Calculated properties

formula  symmetry  theory  K/G  longitudinal elastic wave velocity (v_l) [km/s]  shear wave velocity [km/s]  mean sound velocity v_m [km/s]  Debye temp. [K]  minimum lattice thermal conductivity [W/m·K]
CrIn2S4  Imma, No. 74  r²SCAN  3.06  4.87  2.32  2.61  278  0.68
CsF3OV  Pbam, No. 55  r²SCAN+U  1.87  3.72  2.08  2.32  267  0.66